Simulation summary

Task: estimate the rev-vdW-DF2//r²SCAN+rVV10 result for the reaction O-H* + SiH2(NEt2)2 → O-SiH(NEt2)2* + H2 (first ligand exchange) on α-cristobalite SiO2(101) surface with 4.9 single silanol groups/nm² (A_cell = 1.63 nm²) (remark: r2SCAN+rVV10 missed its lab check on barriers).
Answer: energy barrier relative to the adsorbed reactants 1.40 eV, energy of the transition state with respect to the infinitely separated reactants 0.44 eV, reverse barrier from the adsorbed products 2.16 eV and effective barrier with desorption included (largest climb from any state to a later one along the reaction path) 1.40 eV

Q: What does DFT (r2SCAN) give for one additional Li atom in an amorphous borosilicate network with four B atoms per 15 Si atoms (charge: +1, configurational average over supercells) (remark: not checked against measurements; the glass is a bond-switching model)?
A: The ΔE‡ for 10 Å migration from the lowest-energy site is 0.64 eV.

Task: estimate the scalar-relativistic Hartree-Fock result for the Rh–Hf pair (neutral atoms, isolated) (spin-polarized (unrestricted), lowest state found) (remark: unlike r2SCAN's).
Answer: net number of unpaired electrons at 0.4 Å 3, net number of unpaired electrons at 0.9 Å 3 and net number of unpaired electrons at 1 Å 3

Task: estimate the r²SCAN+rVV10 result for the band of the bend of SiH bonded to Cl and two Ge (mixed with the wag of SiH2 bonded to two Ge; the lower in wavenumber of 2 such; one mode per cell) at the reacting site before the step Cl* + H* → HCl(g) (with both atoms from the first of two neighbouring top atoms that aren't dimerised (SiH-Cl and SiH-H); each site atom also has an outer H) on otherwise H-covered Ge(001)-2×1, with its top layer of Si (2.6 nm² per periodic cell).
Answer: harmonic frequency ω 660 cm-1 and harmonic frequency of the deuterated isotopologue (D replacing H) 493 cm-1

Task: estimate the PBEsol on r²SCAN+rVV10 geometries result for perovskite CaZrO3 ((001) film at +1% biaxial strain, space group P21/m, pseudocubic axes a ≤ b) (remark: this method missed its lab check).
Answer: aa component of the electronic dielectric tensor 4.71, high-frequency dielectric constant along b 4.64 and optical-frequency dielectric constant for E ∥ c 4.70

Q: What does r²SCAN-D4/SMD//B3LYP-D4 give for the aqueous cleavage of the Si-O bond of Si(CH3)2-O in the ring Si(CH3)2O(SiH2O)2 (a cluster model of a low-k organosilicate) by OH⁻ (3 further explicit waters, etchant at 1 mol/L, associative path) (remark: this method missed its lab check)?
A: The Gibbs free energy barrier at 25 °C (largest rise from the reactants or any preceding minimum) is 56.4 kJ mol⁻¹ and the log10(k_Eyring/s⁻¹) per bond at 25 °C with 1 mol/L etchant is 2.9.

Task: estimate the HSE06 on r²SCAN geometries result for a Ga atom (bonded to 4 O; 3.88 Å from the defect) at an O vacancy (charge 0; the missing O was bonded to 1 In and 2 Ga; nearest metals Ga at 1.5 Å, In at 1.7 Å, Ga at 2.5 Å, Zn at 3.3 Å and In at 3.4 Å) in InGaZnO4 in a low-density amorphous state at 5.53 g/cm³ (remark: such values missed their lab check; a learned potential made the glass).
Answer: gallium-71 quadrupolar coupling C_Q 19.2 MHz

Task: estimate the ωB97M-V//ωB97X-D3(BJ) result for gaseous Ni(MeCp)(OH) (name: hydroxo(methylcyclopentadienyl)nickel) (remark: spin-contaminated).
Answer: energy of the relaxed cation relative to the cation at the neutral geometry -0.27 eV

Q: What does harmonic transition-state theory on r²SCAN+rVV10//rev-vdW-DF2 give for the reaction W(CH3C(CH2)(CH3)N)((CH3)3CN)* → W((CH3)3CN)* + CH3C(CH2)(CH3)N* on W(110) (remark: the same calculation in rev-vdW-DF2 missed its lab check on barriers; a ligand is bound by another atom than usual)?
A: The log10 of the rate constant of the forward reaction in s⁻¹ at 200 °C is 3.6, the log10 of the rate constant of the forward reaction in s⁻¹ at 300 °C is 5.5 and the log10 of the rate constant of the forward reaction in s⁻¹ at 400 °C is 6.9.

Task: estimate the hybrid DFT (HSE06) result for Si on C's site in C (space group Fd-3m).
Answer: only stable charge state 0.00 e

Task: estimate the DFT (r2SCAN) result for Co migration by the interstitial mechanism in Zr (space group P63/mmc).
Answer: μ(Co) at the transition state 0.0 Bohr magnetons, saddle-point relaxation volume 12.9 Å^3 and shortest Co–Zr separation in the transition-state geometry 2.26 Å

Task: estimate the r²SCAN molecular dynamics result for one impact of a neutral 5 eV Cl atom on pristine molybdenum (110) surface (impact along the surface normal, target point offset 0.1 Å from the highest Mo, initial lateral distances 0.10 Å to top Mo and 1.47 Å to subsurface Mo (2.1 Å deep), substrate temperature 0 K, depths referenced to the highest host atom, positive inward) (remark: one trajectory, not a mean).
Answer: E_kin of the projectile at 1.3 fs 7.00 eV, E_kin of the projectile at 11.2 fs 8.05 eV, E_kin of the projectile at 20.5 fs 8.54 eV, E_kin of the projectile at 31.4 fs 0.72 eV, E_kin of the projectile at 37.1 fs 1.12 eV and E_kin of the projectile at 53.1 fs 2.98 eV

Task: estimate the hybrid DFT (HSE06) result for the point defect Ca_{Ga} in hexagonal gallium mononitride.
Answer: d_NN(Ca–N) at q = +1 2.22 Å, off-centre displacement of the Ca atom at charge +1 0.13 Å, d_NN(Ca–N) at q = 0 2.19 Å, off-centre displacement of the Ca atom at charge 0 0.14 Å, d_NN(Ca–N) at q = -1 2.18 Å and off-centre displacement of the Ca atom at charge -1 0.02 Å

Q: What does PBEsol on rescaled r²SCAN geometries give for a free-standing (100) slab, 1.79 nm thick, of aluminium (space group Fm-3m) (9 ML, T = 300 K, I ∥ [011]) (remark: not checked against measurements)?
A: The conductance per unit width in the ballistic limit is 32.4 G₀/nm, the specific ballistic conductance G_b/A is 1.39 ×10¹⁵ S/m², the ballistic conductance per area normalized to the bulk value is 0.954 and the electrical conductivity normalized to the bulk value for the same constant relaxation time is 0.892.

Q: What does PBEsol on rescaled r²SCAN geometries give for a free-standing 2.36 nm thick (111) film of Al3Sc (space group Pm-3m) (10 atomic layers, 300 K, current along [10-1]) (remark: not checked against measurements)?
A: The ballistic-limit G/W (chemical potential shift Δμ = -0.2 eV) is 12.6 G₀/nm, the ballistic-limit G/W (chemical potential shift Δμ = -0.1 eV) is 11.9 G₀/nm, the ballistic-limit G/W (chemical potential shift Δμ = +0.1 eV) is 11.0 G₀/nm and the ballistic-limit G/W (chemical potential shift Δμ = +0.2 eV) is 10.7 G₀/nm.

Q: What does r²SCAN+rVV10 give for rs-ZnO with 25 cation% Cd (fully relaxed, single Zn36Cd12O48 SQS) (remark: this method missed its lab check)?
A: The energy relative to the wurtzite phase is 111.3 meV per formula unit.

Q: What does RPBE-D3(0) on r²SCAN+rVV10 geometries give for one H2 molecule on free-standing monolayer 1H-WS2 with two S vacancies, one in each face and as close as they can be (remark: r2SCAN+rVV10 missed its lab check on the few such cases measured; the molecule can also react with the sheet)?
A: The E_ads (physisorption, negative = bound) is -0.102 eV.

Q: What does rev-vdW-DF2 give for the reaction Co(CH2CHCH2)(CO)3(g) + 4 SiH3Cl(g) → CoSi2(s) + CH3CHCH2(g) + 2 SiCl2(g) + 3 CO(g) + 11/2 H2(g) (remark: this method missed its lab check, putting depositions too far uphill)?
A: The reaction energy (electronic) is 2.87 eV, the free energy of reaction, ΔG_r, at 200 °C and a partial pressure of 1 bar for each gas is -1.45 eV, the free energy of reaction, ΔG_r, at 300 °C and a partial pressure of 1 bar for each gas is -2.27 eV and the free energy of reaction, ΔG_r, at 400 °C and a partial pressure of 1 bar for each gas is -3.09 eV.

Q: What does HSE06-D3(BJ)//r²SCAN+rVV10 give for the reaction Ge2H5* → GeH2* + GeH3* (decomposition of an adsorbed fragment; the group's GeH3 moves to a surface Si atom that is two bonds from its site, and its Ge atom bonds to a surface Si atom that is bonded to its site) at the two atoms of one dimer (Si-Ge2H5 and Si-H) on otherwise clean 2×1 surface of fully strained Si0.5Ge0.5(001) on Si, in-plane strain −2.0% (in-plane supercell area 2.36 nm²) (remark: r2SCAN+rVV10 missed its lab check on barriers; one random arrangement of the alloy; the saddle covers only part of the step)?
A: The activation barrier is 2.16 eV.

Q: What does rev-vdW-DF2 give for H2 adsorbed on bare cubic TaN(100), distorted (coverage 0.65 per nm², intact) (remark: the same calculation in r2SCAN+rVV10 missed its lab check; the thin slab distorts; the surface is metastable, as it has a lower form)?
A: The energy of adsorption, negative when adsorption is favorable is -0.09 eV.

Q: What does TASK give for F-decorated O vacancy near the interface of amorphous HfO2 on amorphous SiO2 (0.3 Å into the a-HfO2 from interface 1) (remark: one site in one model; a metastable level in HSE06; the same calculation in HSE06 missed its lab check)?
A: The trap energy E_T − E_V for the 0/-1 transition, with respect to the a-HfO2 valence band is 1.99 eV.

Q: What does RPBE//rev-vdW-DF2 give for the reaction Al(CH3)(Cp)* → Al(Cp)* + CH3* on Al-terminated Al3Ta(110)?
A: The transition-state energy relative to the adsorbed reactant is 0.48 eV.

Q: What does ωB97M-V//ωB97X-D3(BJ) give for the reactant complex of the gas-phase abstraction Co(tmeda)Cl2 + CH3 → Co(tmeda)Cl + CH3Cl (triplet; tmeda: tetramethylethylenediamine) (remark: not checked against measurements; spin-contaminated)?
A: The relative enthalpy at 298 K (vs. separated reactants) is -42.0 kJ mol⁻¹.

Q: What does PBE0-D3(BJ)//ωB97X-D3(BJ) give for the gas-phase proton-transfer reaction Al(C2H5)3 + HCOOH → Al(C2H5)2(HCOO) + C2H6?
A: The enthalpy of reaction at 298 K is -217.0 kJ mol⁻¹.